DFT results

CaNi5Ge3 [P4/mbm] by r2SCAN meta-GGA (remark: metallic, and in good metals electrons carry most of the heat) -> bulk/shear modulus ratio 2.22, longitudinal acoustic velocity 5.25 km s⁻¹, transverse elastic wave velocity v_t 2.79 km s⁻¹, average elastic wave velocity v_m 3.11 km s⁻¹, Debye temperature θ_D 385 K, lower limit of lattice thermal conductivity 1.0 W/mK
La2Rh4P3 [I-4m2] by r2SCAN meta-GGA (remark: metallic, and in good metals electrons carry most of the heat) -> bulk/shear modulus ratio 2.44, longitudinal acoustic velocity 5.47 km s⁻¹, transverse elastic wave velocity v_t 2.81 km s⁻¹, average elastic wave velocity v_m 3.15 km s⁻¹, Debye temperature θ_D 359 K, lower limit of lattice thermal conductivity 0.90 W/mK
Sn3Te2Se [Immm] by r2SCAN+rVV10 -> bulk/shear modulus ratio 1.57, longitudinal acoustic velocity 3.77 km s⁻¹, transverse elastic wave velocity v_t 2.21 km s⁻¹, average elastic wave velocity v_m 2.45 km s⁻¹, Debye temperature θ_D 235 K, lower limit of lattice thermal conductivity 0.47 W/mK
Nd3Ag4Sn4 [Immm] by r2SCAN meta-GGA (remark: metallic, and in good metals electrons carry most of the heat) -> bulk/shear modulus ratio 1.80, longitudinal acoustic velocity 4.03 km s⁻¹, transverse elastic wave velocity v_t 2.27 km s⁻¹, average elastic wave velocity v_m 2.53 km s⁻¹, Debye temperature θ_D 260 K, lower limit of lattice thermal conductivity 0.57 W/mK
Mo2MnGaN [P4/mmm] by r2SCAN meta-GGA (remark: metallic, and in good metals electrons carry most of the heat) -> bulk/shear modulus ratio 2.12, longitudinal acoustic velocity 6.34 km s⁻¹, transverse elastic wave velocity v_t 3.41 km s⁻¹, average elastic wave velocity v_m 3.81 km s⁻¹, Debye temperature θ_D 482 K, lower limit of lattice thermal conductivity 1.3 W/mK
TiRh6In5 [Cmmm] by r2SCAN meta-GGA (remark: metallic, and in good metals electrons carry most of the heat) -> bulk/shear modulus ratio 2.66, longitudinal acoustic velocity 5.00 km s⁻¹, transverse elastic wave velocity v_t 2.50 km s⁻¹, average elastic wave velocity v_m 2.81 km s⁻¹, Debye temperature θ_D 331 K, lower limit of lattice thermal conductivity 0.87 W/mK
Sr4GeN4 [P2_1/c] by r2SCAN meta-GGA -> bulk/shear modulus ratio 2.11, longitudinal acoustic velocity 4.90 km s⁻¹, transverse elastic wave velocity v_t 2.64 km s⁻¹, average elastic wave velocity v_m 2.95 km s⁻¹, Debye temperature θ_D 333 K, lower limit of lattice thermal conductivity 0.82 W/mK
FeCo3 [P4/nmm] by r2SCAN meta-GGA (remark: metallic, and in good metals electrons carry most of the heat) -> bulk/shear modulus ratio 1.81, longitudinal acoustic velocity 6.37 km s⁻¹, transverse elastic wave velocity v_t 3.59 km s⁻¹, average elastic wave velocity v_m 3.99 km s⁻¹, Debye temperature θ_D 532 K, lower limit of lattice thermal conductivity 1.5 W/mK
PtZnAl4 [I41/amd] by r2SCAN meta-GGA (remark: metallic, and in good metals electrons carry most of the heat) -> bulk/shear modulus ratio 2.12, longitudinal acoustic velocity 5.44 km s⁻¹, transverse elastic wave velocity v_t 2.93 km s⁻¹, average elastic wave velocity v_m 3.27 km s⁻¹, Debye temperature θ_D 377 K, lower limit of lattice thermal conductivity 0.94 W/mK
Li2CaHfF8 [I-4] by r2SCAN meta-GGA -> bulk/shear modulus ratio 2.54, longitudinal acoustic velocity 5.19 km s⁻¹, transverse elastic wave velocity v_t 2.64 km s⁻¹, average elastic wave velocity v_m 2.95 km s⁻¹, Debye temperature θ_D 392 K, lower limit of lattice thermal conductivity 1.2 W/mK
Ca3Au2Sn2 [C2/m] by r2SCAN meta-GGA (remark: metallic, and in good metals electrons carry most of the heat) -> bulk/shear modulus ratio 1.99, longitudinal acoustic velocity 3.54 km s⁻¹, transverse elastic wave velocity v_t 1.94 km s⁻¹, average elastic wave velocity v_m 2.16 km s⁻¹, Debye temperature θ_D 215 K, lower limit of lattice thermal conductivity 0.46 W/mK
TlMgInCl6 [P-31c] by r2SCAN+rVV10 -> bulk/shear modulus ratio 2.60, longitudinal acoustic velocity 3.10 km s⁻¹, transverse elastic wave velocity v_t 1.56 km s⁻¹, average elastic wave velocity v_m 1.75 km s⁻¹, Debye temperature θ_D 171 K, lower limit of lattice thermal conductivity 0.37 W/mK
Sr2Ca6Pt [Fm-3m] by r2SCAN meta-GGA (remark: metallic, and in good metals electrons carry most of the heat) -> bulk/shear modulus ratio 1.85, longitudinal acoustic velocity 3.36 km s⁻¹, transverse elastic wave velocity v_t 1.88 km s⁻¹, average elastic wave velocity v_m 2.10 km s⁻¹, Debye temperature θ_D 180 K, lower limit of lattice thermal conductivity 0.33 W/mK
Zr4PSe5 [C2/m] by r2SCAN meta-GGA (remark: metallic, and in good metals electrons carry most of the heat) -> bulk/shear modulus ratio 1.54, longitudinal acoustic velocity 4.72 km s⁻¹, transverse elastic wave velocity v_t 2.79 km s⁻¹, average elastic wave velocity v_m 3.09 km s⁻¹, Debye temperature θ_D 322 K, lower limit of lattice thermal conductivity 0.70 W/mK
HfTaN2 [Pbcm] by r2SCAN meta-GGA (remark: metallic, and in good metals electrons carry most of the heat) -> bulk/shear modulus ratio 1.68, longitudinal acoustic velocity 6.20 km s⁻¹, transverse elastic wave velocity v_t 3.57 km s⁻¹, average elastic wave velocity v_m 3.97 km s⁻¹, Debye temperature θ_D 530 K, lower limit of lattice thermal conductivity 1.5 W/mK
SrNiIr [Imma] by r2SCAN meta-GGA (remark: metallic, and in good metals electrons carry most of the heat) -> bulk/shear modulus ratio 2.54, longitudinal acoustic velocity 4.18 km s⁻¹, transverse elastic wave velocity v_t 2.12 km s⁻¹, average elastic wave velocity v_m 2.38 km s⁻¹, Debye temperature θ_D 271 K, lower limit of lattice thermal conductivity 0.69 W/mK
Nb3Fe8Al [P3m1] by r2SCAN meta-GGA (remark: metallic, and in good metals electrons carry most of the heat) -> bulk/shear modulus ratio 1.87, longitudinal acoustic velocity 5.97 km s⁻¹, transverse elastic wave velocity v_t 3.33 km s⁻¹, average elastic wave velocity v_m 3.71 km s⁻¹, Debye temperature θ_D 466 K, lower limit of lattice thermal conductivity 1.2 W/mK
Ti5Ga2As [Amm2] by r2SCAN meta-GGA (remark: metallic, and in good metals electrons carry most of the heat) -> bulk/shear modulus ratio 1.57, longitudinal acoustic velocity 6.52 km s⁻¹, transverse elastic wave velocity v_t 3.83 km s⁻¹, average elastic wave velocity v_m 4.24 km s⁻¹, Debye temperature θ_D 500 K, lower limit of lattice thermal conductivity 1.2 W/mK
Cu3Ir3S8 [R-3m] by r2SCAN meta-GGA (remark: metallic, and in good metals electrons carry most of the heat) -> bulk/shear modulus ratio 3.01, longitudinal acoustic velocity 4.80 km s⁻¹, transverse elastic wave velocity v_t 2.30 km s⁻¹, average elastic wave velocity v_m 2.59 km s⁻¹, Debye temperature θ_D 300 K, lower limit of lattice thermal conductivity 0.79 W/mK
In3ZrF7 [P1] by r2SCAN+rVV10 -> bulk/shear modulus ratio 1.78, longitudinal acoustic velocity 2.77 km s⁻¹, transverse elastic wave velocity v_t 1.57 km s⁻¹, average elastic wave velocity v_m 1.75 km s⁻¹, Debye temperature θ_D 200 K, lower limit of lattice thermal conductivity 0.49 W/mK
Ag3Bi4O12 [Im-3] by r2SCAN meta-GGA (remark: metallic, and in good metals electrons carry most of the heat) -> bulk/shear modulus ratio 2.57, longitudinal acoustic velocity 4.95 km s⁻¹, transverse elastic wave velocity v_t 2.51 km s⁻¹, average elastic wave velocity v_m 2.81 km s⁻¹, Debye temperature θ_D 342 K, lower limit of lattice thermal conductivity 0.93 W/mK
BaPdAuGe2 [P4/nmm] by r2SCAN meta-GGA (remark: metallic, and in good metals electrons carry most of the heat) -> bulk/shear modulus ratio 2.52, longitudinal acoustic velocity 3.73 km s⁻¹, transverse elastic wave velocity v_t 1.90 km s⁻¹, average elastic wave velocity v_m 2.13 km s⁻¹, Debye temperature θ_D 227 K, lower limit of lattice thermal conductivity 0.54 W/mK
Ba2Ag3ZnGa4 [P-4m2] by r2SCAN meta-GGA (remark: metallic, and in good metals electrons carry most of the heat) -> bulk/shear modulus ratio 2.91, longitudinal acoustic velocity 3.42 km s⁻¹, transverse elastic wave velocity v_t 1.66 km s⁻¹, average elastic wave velocity v_m 1.87 km s⁻¹, Debye temperature θ_D 195 K, lower limit of lattice thermal conductivity 0.46 W/mK
Fe3Co [Pmma] by r2SCAN meta-GGA (remark: metallic, and in good metals electrons carry most of the heat) -> bulk/shear modulus ratio 1.96, longitudinal acoustic velocity 6.35 km s⁻¹, transverse elastic wave velocity v_t 3.50 km s⁻¹, average elastic wave velocity v_m 3.90 km s⁻¹, Debye temperature θ_D 515 K, lower limit of lattice thermal conductivity 1.5 W/mK